Simulation summary

Within r2SCAN, the F–vacancy complex in W in Pm-3n (lowest in energy of the symmetry-distinct W sites, F–W coordination number 3) (remark: rough, from a coarse k-mesh) is found to have a defect relaxation volume of -1.7 Å³.

Copper in an interstitial position complexed with a substitutional aluminum atom (Cu_i–Al_Si) in Si (most stable configuration of each charge state) was studied in DD-r2SCAN, where its defect relaxation volume for q = 0 equals 9.7 Å³, its biaxial strain coefficient of the formation energy, (001) plane, tensile strain positive, charge state q = 0 equals -76 meV/%, its minimum ∂E_form/∂ε over orientations, uniaxial tension along [110] with lateral relaxation, charge state 0 equals -45 meV/% and its rate of change of the formation energy with uniaxial-stress tensile strain along [110], q = 0, highest value over orientations equals -26 meV/%.

Within DD-r2SCAN, hydrogen in an interstitial position complexed with phosphorus incorporated on the silicon sublattice (H_i–P_Si) in beta-Si3N4 (most stable configuration of each charge state) (remark: not checked against measurements) is found to have a relaxation volume in charge state -2 with the Fermi level at the valence band maximum of 6.7 Å³, a relaxation volume for q = -2, EF at the CBM of 2.2 Å³, a dE_f/dε_∥ ((001) biaxial strain, tension positive, charge state -2, EF = E_VBM) of -139 meV/%, a dE_f/dε for uniaxial stress ∥ [100] (ε > 0 in tension, q = -2, EF = E_VBM, min. over orientations) of -80 meV/% and a formation energy change per unit tensile strain under [100] uniaxial stress, highest value over orientations, q = -2, EF at the valence band maximum of 23 meV/%.

Si vacancy in OsSi in Pm-3m was studied in r2SCAN, where its ΔV_rel, 108-site supercell equals -5.1 Å³.

Re on Cu's site in Cu in Fm-3m was studied in PBEsol (remark: this method missed its lab check), where its defect relaxation volume equals 4.4 Å³, its formation energy sensitivity to equibiaxial tensile strain in the (111) plane, ∂E_form/∂ε equals -59 meV/% and its strain derivative of the defect formation energy under uniaxial tension along [100] equals -8 meV/%.

Mercury incorporated on the silicon sublattice (HgSi) in 4H-SiC in P63mc (most stable configuration of each charge state) was studied in DD-r2SCAN (remark: not checked against measurements), where its relaxation volume in charge state -2 with the Fermi level at the valence band maximum equals 12.4 Å³, its relaxation volume for q = -2, EF at the CBM equals 11.4 Å³, its dE_f/dε_∥ ((001) biaxial strain, tension positive, charge state -2, EF = E_VBM) equals -259 meV/% and its strain sensitivity of the charged-state formation energy at the VBM, q = -2, uniaxial tensile stress along [100], signed per unit tensile strain equals -103 meV/%.

Within HSE06, hydrogen in an interstitial position complexed with zirconium incorporated on the aluminum sublattice (H_i–Zr_Al) in AlN (most stable configuration of each charge state) (remark: not checked against measurements) is found to have a defect relaxation volume for q = 0 of 11.3 Å³, a biaxial strain coefficient of the formation energy, (001) plane, tensile strain positive, charge state q = 0 of -241 meV/%, a minimum ∂E_form/∂ε over orientations, uniaxial tension along [100] with lateral relaxation, charge state 0 of -98 meV/% and a rate of change of the formation energy with uniaxial-stress tensile strain along [100], q = 0, highest value over orientations of -61 meV/%.

Zr on Ni's site in MnP-type NiSi in Pnma was studied in PBEsol (remark: not checked against measurements), where its defect relaxation volume equals 15.4 Å³, its formation energy sensitivity to equibiaxial tensile strain in the (001) plane, ∂E_form/∂ε equals -155 meV/% and its strain derivative of the defect formation energy under uniaxial tension along [100] equals -51 meV/%.